The point defect H(i) in monoclinic Cd2Si2AsP3 (C2) was studied in DFT-HSE06, where its E(−/+) - E_VBM equals 1.31 eV and its E_CBM - E(−/+) equals 0.60 eV.
Within DFT-HSE06, Fe on Sn's site in kesterite Cu2ZnSnSe4 (I-4) (remark: further charges may be stable) is found to have an E(2−/−) - E_VBM of 0.95 eV and an E_CBM - E(2−/−) of 0.04 eV.